Computed values

* V₃Zn₃C (Fd3̄m): r²SCAN (remark: metallic, and in good metals electrons carry most of the heat) B/G ratio 1.58, longitudinal wave speed cL 6.80 km/s, transverse speed of sound 3.98 km/s, vm 4.41 km/s, Debye temp. 571 K, glass limit of κ_lat 1.6 W/(m K)
* LiNbO2 (P63/mmc): r²SCAN B/G ratio 1.50, longitudinal wave speed cL 7.40 km/s, transverse speed of sound 4.40 km/s, vm 4.87 km/s, Debye temp. 684 K, glass limit of κ_lat 2.0 W/(m K)
* HfNbCu₂Sn₄ (P4mm): r²SCAN (remark: metallic, and in good metals electrons carry most of the heat) B/G ratio 2.16, longitudinal wave speed cL 4.39 km/s, transverse speed of sound 2.35 km/s, vm 2.62 km/s, Debye temp. 292 K, glass limit of κ_lat 0.71 W/(m K)
* AgMn₂Se₄ (Fd3̄m): r²SCAN (remark: metallic, and in good metals electrons carry most of the heat) B/G ratio 4.44, longitudinal wave speed cL 3.84 km/s, transverse speed of sound 1.60 km/s, vm 1.81 km/s, Debye temp. 192 K, glass limit of κ_lat 0.50 W/(m K)
* La₃ZnAlSe₇ (P6₃): r2SCAN+rVV10 B/G ratio 2.09, longitudinal wave speed cL 3.93 km/s, transverse speed of sound 2.12 km/s, vm 2.37 km/s, Debye temp. 238 K, glass limit of κ_lat 0.52 W/(m K)
* CaBiMn₂O₆ (Pmn2₁): r2SCAN+U (remark: metallic, and in good metals electrons carry most of the heat) B/G ratio 2.72, longitudinal wave speed cL 6.20 km/s, transverse speed of sound 3.08 km/s, vm 3.46 km/s, Debye temp. 460 K, glass limit of κ_lat 1.4 W/(m K)
* CaMg2Au4Zn (R-3m): r²SCAN (remark: metallic, and in good metals electrons carry most of the heat) B/G ratio 3.25, longitudinal wave speed cL 3.04 km/s, transverse speed of sound 1.42 km/s, vm 1.60 km/s, Debye temp. 178 K, glass limit of κ_lat 0.46 W/(m K)
* Ag3MnF7 (Cm): r2SCAN+U B/G ratio 4.28, longitudinal wave speed cL 3.66 km/s, transverse speed of sound 1.55 km/s, vm 1.75 km/s, Debye temp. 217 K, glass limit of κ_lat 0.65 W/(m K)